Simulation summary

Within SevenNet-0 (machine-learned potential), RhNi3Al4 (P4/mmm) is found to have a formation energy from the elements of -0.78 eV/atom.